With DFT-PBEsol, we obtain for In₄Sb₃N (space group P4̄3m, No. 215) a G_Hill of 8.50 GPa, a Hill Young's modulus E_H of 24.22 GPa, a maximum phonon frequency at Γ (simulation cell) of 395.8 cm⁻¹, a formation energy referenced to the F4̄3m phases of InSb and InN of 189.2 meV atom⁻¹, a Voigt-Reuss-Hill Poisson ratio ν_VRH of 0.425 and an empirically predicted hardness H_V of 1.284 GPa.
Calculations on ZrCu₂Zn (space group Fm3̄m, No. 225) with PET-OMAD-S (machine-learned potential) yield a G_Hill of 33.92 GPa, a Hill Young's modulus E_H of 93.47 GPa, an elastic modulus C11 of 154.1 GPa, an elastic modulus C12 of 114.0 GPa, an elastic modulus C44 of 48.18 GPa and a Voigt-Reuss-Hill Poisson ratio ν_VRH of 0.378.
Calculations on MoRu₂Al (space group P4/mmm, No. 123) with SevenNet-0 (machine-learned potential) yield a G_Hill of 37.69 GPa, a Hill Young's modulus E_H of 107.9 GPa, an elastic modulus C11 of 311.8 GPa, an elastic modulus C12 of 244.1 GPa, an elastic modulus C13 of 232.5 GPa and an elastic modulus C33 of 331.6 GPa.
Calculations on antifluorite Rb₂Te with DFT-PBEsol yield a G_Hill of 5.68 GPa, a Hill Young's modulus E_H of 14.84 GPa, an elastic modulus C11 of 21.10 GPa, an elastic modulus C12 of 8.60 GPa and an elastic modulus C44 of 5.33 GPa.
With DFT-PBE, we obtain for antifluorite Rb₂S (space group Fm3̄m, No. 225) a G_Hill of 7.54 GPa, a Hill Young's modulus E_H of 19.50 GPa, an elastic modulus C11 of 29.20 GPa, an elastic modulus C12 of 8.94 GPa and an elastic modulus C44 of 6.18 GPa.
Calculations on vacancy-ordered double perovskite Cs₂PtCl₆ with PET-MAD-S 1.6 (machine-learned potential) yield a G_Hill of 6.95 GPa, a Hill Young's modulus E_H of 17.34 GPa, an elastic modulus C11 of 18.26 GPa, an elastic modulus C12 of 8.01 GPa, an elastic modulus C44 of 8.53 GPa and a Voigt-Reuss-Hill Poisson ratio ν_VRH of 0.247.
With DFT-PBEsol, we obtain for MgGeN₂ (space group R3m, No. 160) ((0001) biaxial strain, ε = +2.4%) a G_Hill of 65.95 GPa, a Hill Young's modulus E_H of 166.5 GPa, an elastic modulus C11 of 216.4 GPa, an elastic modulus C12 of 73.60 GPa, an elastic modulus C13 of 50.19 GPa and an elastic modulus C33 of 270.0 GPa.
Calculations on Nb₃CN (space group R3m, No. 160) with PET-OMat-S (machine-learned potential) yield a G_Hill of 94.63 GPa, a Hill Young's modulus E_H of 250.8 GPa, an elastic modulus C11 of 394.4 GPa, an elastic modulus C12 of 134.0 GPa, an elastic modulus C13 of 183.7 GPa and an elastic modulus C33 of 357.3 GPa.
Calculations on rock salt MgS (space group Fm3̄m, No. 225) with PET-OMAD-S (machine-learned potential) yield a G_Hill of 54.18 GPa, a Hill Young's modulus E_H of 129.7 GPa, an elastic modulus C11 of 144.8 GPa, an elastic modulus C12 of 34.62 GPa, an elastic modulus C44 of 53.58 GPa and a Voigt-Reuss-Hill Poisson ratio ν_VRH of 0.197.
With PET-OMAD-S (machine-learned potential), we obtain for Pb₂ZnSTe₂ (space group P3̄m1, No. 164) a G_Hill of 21.53 GPa, a Hill Young's modulus E_H of 56.64 GPa, an elastic modulus C11 of 74.91 GPa, an elastic modulus C12 of 39.75 GPa, an elastic modulus C13 of 36.51 GPa and an elastic modulus C33 of 84.62 GPa.
With PET-OMAD-S (machine-learned potential), we obtain for γ-MoC (P = 5 GPa) a G_Hill of 221.3 GPa, a Hill Young's modulus E_H of 547.0 GPa, an elastic modulus C11 of 590.0 GPa, an elastic modulus C12 of 183.2 GPa, an elastic modulus C13 of 197.3 GPa and an elastic modulus C33 of 799.4 GPa.
With DFT-PBEsol, we obtain for GeC₇ (space group P4̄3m, No. 215) a G_Hill of 321.0 GPa, a Hill Young's modulus E_H of 730.1 GPa, a maximum phonon frequency at Γ (simulation cell) of 1202 cm⁻¹, an alloy formation energy referenced to the Fd3̄m phases of germanium and carbon of 683.9 meV atom⁻¹, a Voigt-Reuss-Hill Poisson ratio ν_VRH of 0.137 and an empirically predicted hardness H_V of 48.47 GPa.
Calculations on GaBP₂ (space group P4̄m2, No. 115) with DFT-PBEsol yield a G_Hill of 84.03 GPa, a Hill Young's modulus E_H of 203.4 GPa, a maximum phonon frequency at Γ (simulation cell) of 675.0 cm⁻¹, a Voigt-Reuss-Hill Poisson ratio ν_VRH of 0.211, a polycrystalline longitudinal sound velocity of 7.742 km/s and a transverse elastic wave velocity in the polycrystal of 4.688 km/s.
Calculations on LaNi₂P₂ (space group I4/mmm, No. 139) with PET-OMAD-S (machine-learned potential) yield a G_Hill of 67.45 GPa, a Hill Young's modulus E_H of 170.3 GPa, an elastic modulus C11 of 251.3 GPa, an elastic modulus C12 of 84.35 GPa, an elastic modulus C13 of 83.23 GPa and an elastic modulus C33 of 129.3 GPa.
With PET-OMAD-S (machine-learned potential), we obtain for IrCuAl (space group F4̄3m, No. 216) a G_Hill of 14.25 GPa, a Hill Young's modulus E_H of 41.60 GPa, an elastic modulus C11 of 184.6 GPa, an elastic modulus C12 of 163.5 GPa, an elastic modulus C44 of 17.45 GPa and a Voigt-Reuss-Hill Poisson ratio ν_VRH of 0.459.
With PET-OMAD-S (machine-learned potential), we obtain for ordered CdSe₀.₂₅Te₀.₇₅ (space group P4̄m2, No. 115) a G_Hill of 13.69 GPa, a Hill Young's modulus E_H of 37.06 GPa, an elastic modulus C11 of 64.74 GPa, an elastic modulus C12 of 24.67 GPa, an elastic modulus C13 of 37.09 GPa and an elastic modulus C33 of 52.19 GPa.
With DFT-PBEsol, we obtain for chalcopyrite CuAlSe₂ a G_Hill of 29.48 GPa, a Hill Young's modulus E_H of 77.98 GPa, an elastic modulus C11 of 97.89 GPa, an elastic modulus C12 of 59.68 GPa, an elastic modulus C13 of 61.61 GPa and an elastic modulus C33 of 98.45 GPa.
Measurements on ZrC (Fm-3m) at ambient pressure find a C11 of 472 GPa (single crystal, 298 K, carbon-deficient, ZrC0.89 to ZrC0.94), a C12 of 98.7 GPa (single crystal, 298 K, carbon-deficient, ZrC0.89 to ZrC0.94) and a Poisson's ratio of 0.19 (298 K). Measurements on ZrC (NaCl type, Fm-3m) at ambient pressure find a shear modulus of 165 GPa. Measurements on ZrC (cubic, Fm-3m) at ambient pressure find a Young's modulus of 410 GPa and a C44 of 159.3 GPa (single crystal, 298 K). Calculations on B1 ZrC (P = 4 GPa) with PET-OMAD-S (machine-learned potential) yield a G_Hill of 144.1 GPa, a Hill Young's modulus E_H of 357.4 GPa, an elastic modulus C11 of 512.4 GPa, an elastic modulus C12 of 87.82 GPa, an elastic modulus C44 of 110.6 GPa and a Voigt-Reuss-Hill Poisson ratio ν_VRH of 0.240.
Experiment gives LiH (B1, Fm-3m) at ambient pressure a C12 of 14.93 GPa (single crystal, 298 K). Experiment gives LiH (Fm-3m) at ambient pressure a shear modulus of 36.5 GPa (polycrystal, 298 K, 7Li isotope, Voigt average of single-crystal constants, ultrasound), a Young's modulus of 79.3 GPa (polycrystal, 298 K, 7Li isotope, Voigt average of single-crystal constants, ultrasound), a C11 of 67.2 GPa (single crystal, 298 K, 7Li isotope, adiabatic) and a C44 of 45.01 GPa (single crystal, 298 K, natural Li isotopes, adiabatic). Calculations on LiH (space group Fm-3m) (at 5 GPa) with DFT (LDA) yield a G_Hill of 59.68 GPa, a Hill Young's modulus E_H of 132.6 GPa, an elastic modulus C11 of 141.0 GPa, an elastic modulus C12 of 14.60 GPa and an elastic modulus C44 of 57.45 GPa.
With DFT-PBEsol, we obtain for B₂AsN (space group P4̄m2, No. 115) a G_Hill of 177.3 GPa, a Hill Young's modulus E_H of 413.5 GPa, an elastic modulus C11 of 443.9 GPa, an elastic modulus C12 of 50.34 GPa, an elastic modulus C13 of 105.7 GPa and an elastic modulus C33 of 447.3 GPa.
Calculations on ordered Cs₀.₇₅Na₀.₂₅Cl (space group Pm3̄m, No. 221) with DFT (LDA) yield a G_Hill of 8.03 GPa, a Hill Young's modulus E_H of 21.28 GPa, a maximum phonon frequency at Γ (simulation cell) of 148.2 cm⁻¹, a Voigt-Reuss-Hill Poisson ratio ν_VRH of 0.325, a polycrystalline longitudinal sound velocity of 3.062 km/s and a transverse elastic wave velocity in the polycrystal of 1.559 km/s.
Calculations on Mo₃Ni (space group Pm3̄m, No. 221) with PET-OMAD-S (machine-learned potential) yield a G_Hill of 61.08 GPa, a Hill Young's modulus E_H of 169.7 GPa, an elastic modulus C11 of 276.4 GPa, an elastic modulus C12 of 245.5 GPa, an elastic modulus C44 of 138.2 GPa and a Voigt-Reuss-Hill Poisson ratio ν_VRH of 0.389.
With PET-OMAD-S (machine-learned potential), we obtain for NbV₃Fe₄Sb₄ (space group P4̄3m, No. 215) a G_Hill of 43.60 GPa, a Hill Young's modulus E_H of 119.9 GPa, a maximum phonon frequency at Γ (simulation cell) of 326.6 cm⁻¹, a formation energy referenced to the F4̄3m phases of NbFeSb and VFeSb of 8.775 meV atom⁻¹, a Voigt-Reuss-Hill Poisson ratio ν_VRH of 0.375 and a polycrystalline longitudinal sound velocity of 5.140 km/s.
With PET-MAD-S 1.6+D3(BJ) (machine-learned potential), we obtain for LiAsCl₆ (space group R3̄, No. 148) a G_Hill of 13.66 GPa, a Hill Young's modulus E_H of 34.06 GPa, an elastic modulus C11 of 40.83 GPa, an elastic modulus C12 of 11.16 GPa, an elastic modulus C13 of 11.67 GPa and an elastic modulus C33 of 52.08 GPa.
Calculations on Cd₃SnTe₄ (space group P4/mmm, No. 123) with PET-OMAD-S (machine-learned potential) yield a G_Hill of 22.27 GPa, a Hill Young's modulus E_H of 58.01 GPa, an elastic modulus C11 of 75.95 GPa, an elastic modulus C12 of 45.27 GPa, an elastic modulus C13 of 24.04 GPa and an elastic modulus C33 of 102.3 GPa.
Calculations on Cu3Au-type PtCu₃ with DFT-PBEsol yield a G_Hill of 62.12 GPa, a Hill Young's modulus E_H of 169.0 GPa, an elastic modulus C11 of 247.1 GPa, an elastic modulus C12 of 179.8 GPa, an elastic modulus C44 of 93.51 GPa and a Voigt-Reuss-Hill Poisson ratio ν_VRH of 0.361.
Calculations on NaMg₅ (space group P6̄2m, No. 189) with PET-OMAD-S (machine-learned potential) yield a G_Hill of 16.10 GPa, a Hill Young's modulus E_H of 40.72 GPa, a maximum phonon frequency at Γ (simulation cell) of 236.9 cm⁻¹, an alloy formation energy referenced to the P63/mmc phases of sodium and magnesium of 52.17 meV atom⁻¹, a Voigt-Reuss-Hill Poisson ratio ν_VRH of 0.264 and a polycrystalline longitudinal sound velocity of 5.460 km/s.
Experiment gives MgAl2O4 (Fd-3m) a shear modulus of 108.5 GPa (cubic), a Young's modulus of 240 GPa (spinel, ceramic, sintered, about 5% porosity), a C11 of 282.9 GPa (cubic, single crystal, 298 K), a C12 of 153.72 GPa (spinel, single crystal, 298 K), a C44 of 157.58 GPa (spinel, single crystal, 298 K) and a Poisson's ratio of 0.26 (spinel, ceramic, Raytran spinel). With PET-OMat-S (machine-learned potential), we obtain for MgAl₂O₄ spinel (space group Fd3̄m, No. 227) a G_Hill of 102.2 GPa, a Hill Young's modulus E_H of 257.7 GPa, an elastic modulus C11 of 265.5 GPa, an elastic modulus C12 of 137.3 GPa, an elastic modulus C44 of 139.7 GPa and a Voigt-Reuss-Hill Poisson ratio ν_VRH of 0.261.
With PET-OMAD-S (machine-learned potential), we obtain for inverse perovskite Ba₃PbO a G_Hill of 23.95 GPa, a Hill Young's modulus E_H of 59.40 GPa, an elastic modulus C11 of 67.19 GPa, an elastic modulus C12 of 23.62 GPa, an elastic modulus C44 of 25.50 GPa and a Voigt-Reuss-Hill Poisson ratio ν_VRH of 0.240.
With DFT-PBEsol, we obtain for HgZn₂SeTe₂ (space group I4̄m2, No. 119) a G_Hill of 20.61 GPa, a Hill Young's modulus E_H of 54.52 GPa, an elastic modulus C11 of 84.21 GPa, an elastic modulus C12 of 27.47 GPa and an elastic modulus C13 of 42.68 GPa.
With PET-OMAD-S (machine-learned potential), we obtain for beta-Li3N (space group P63/mmc) a G_Hill of 51.27 GPa, a Hill Young's modulus E_H of 123.7 GPa, an elastic modulus C11 of 138.5 GPa, an elastic modulus C12 of 55.83 GPa, an elastic modulus C13 of 13.33 GPa and an elastic modulus C33 of 191.0 GPa.
With DFT-PBEsol, we obtain for SrGaGeH (space group P3m1, No. 156) ((0001) biaxial strain, ε = +1%) a G_Hill of 41.37 GPa, a Hill Young's modulus E_H of 96.70 GPa, an elastic modulus C11 of 132.3 GPa, an elastic modulus C12 of 27.78 GPa and an elastic modulus C13 of 20.91 GPa.